Formula & Space group & Method & Enthalpy of formation [eV atom⁻¹] \\
\hline
triclinic AgSi$_{23}$O$_{48}$ & No. 1 & r²SCAN & -2.81 \\